First-principles data

Crystal	Space group	Functional	Volume per atom [Å³ per atom]
BaLaHf2N4	P4/nmm, no. 129	r2SCAN	17.2